First-principles data

DFT-r2SCAN predicts that W diffusion via vacancies in hexagonal niobium diboride (space group No. 191) (on Nb's site, paired with a vacancy of Nb) (remark: not checked against measurements; the ideal crystal is unstable in this method; activation energies built on it missed their lab check) has a migration barrier (within the (001) plane) of 5.66 eV, a upper bound on the migration barrier (in all three dimensions) of 8.26 eV and a top of the highest hop in which the guest moves (above the lowest guest-vacancy pair) of 5.34 eV.
LAK on r2SCAN geometries gives an In atom (neighbours O at 2.09, 2.12, 2.19 and 2.21 Å; H at 1.86 Å; nearest metal In at 3.33 Å; 1.86 Å from the defect) at an O vacancy holding one H (charge -1; as H on metal; the missing O was bonded to 4 In; nearest metals In at 2.0 Å, In at 2.1 Å, In at 2.3 Å, In at 2.4 Å and In at 3.8 Å) in amorphous In-Ga-O with In:Ga = 1:1 (remark: such values missed their lab check, which had only other elements; a learned potential made the glass; it may ionize in a larger cell; metals trap two of the electrons, and in HSE06 such forms are almost never as stable as charge +1) a quadrupole coupling C_Q of ¹¹⁵In of 182 MHz and a field-gradient asymmetry η of 0.37.
r2SCAN+rVV10 predicts that trisilylamine adsorbed on bare β-Si3N4(0001) (coverage 0.67 per nm², intact) (remark: not checked against measurements; the surface is metastable, as it has a lower form; at best metastable, as a reacted form is lower in r2SCAN+rVV10) has an adsorption energy (negative if bound) of -2.67 eV.
DFT-r2SCAN gives B on Ga's site next to Sn on Ga's site in zinc-blende GaAs (space group F-43m) (charge +1, Cs symmetry, local vibrational mode: the 2nd highest of 3) an isotope shift of the harmonic wavenumber (¹⁰B in place of ¹¹B at the defect's B) of 22.7 cm-1.
r2SCAN+rVV10 gives a substrate-free HfO$_{2}$ film 3 cation layers thick, cut parallel to the ($\bar{1}$11) plane of the monoclinic P21/c crystal (with 4 H2O taken up on each face per 44 Å² cell) (remark: not checked against measurements; some molecules are loosely bound and turn easily; sensitive to the arrangement of H; the k-mesh can miss a band edge) an ionisation energy (mean of both faces) of 5.56 eV and an electron affinity (mean of both faces) of 0.71 eV.
PBEsol ΔSCF on r2SCAN+rVV10 geometries gives a surface O atom (bonded to 3 Mo, and to Mo of the adsorbate; 0.1 Å above the adsorbate-free surface's top heavy atom) beside the adsorbed product of the step MoO2Cl2 → MoO2Cl* + Cl* on Mo(110) with one threefold-site O atom per two top-layer Mo atoms (2×1 periodicity) (coverage 0.89 per nm²) (remark: its lab check passed, but had no case like this; the product may have lower forms) a core-level O 1s binding energy (from the Fermi level, calibrated to one measured line) of 531.19 eV.
binary-encounter-Bethe (BEB) theory on G0W0 levels//ωB97X-D3(BJ) predicts that gaseous CrO2I2 (name: diiododioxochromium) (remark: not checked against measurements) has an electron-impact ionization rate coefficient (Maxwellian electrons, kT = 2 eV) of 5.7e-16 m³/s, an electron-impact ionization rate coefficient (Maxwellian electrons, kT = 3 eV) of 4.5e-15 m³/s, an electron-impact ionization rate coefficient (Maxwellian electrons, kT = 5 eV) of 2.7e-14 m³/s and an electron-impact ionization rate coefficient (Maxwellian electrons, kT = 10 eV) of 1.3e-13 m³/s.
DFT-PBEsol gives Co randomly substituted for Ti in orthorhombic titanium disilicide (space group No. 70) (11.9 per 100 lattice sites, or 36% of the Ti sites) a typical distance from Co to the nearest Co of 3.41 Å, a typical distance from Co to the nearest Ti of 2.99 Å, a typical distance from Co to the nearest Si of 2.35 Å, a typical distance from Ti to the nearest Ti of 3.09 Å, a typical distance from Ti to the nearest Si of 2.51 Å and a typical distance from Si to the nearest Si of 2.48 Å.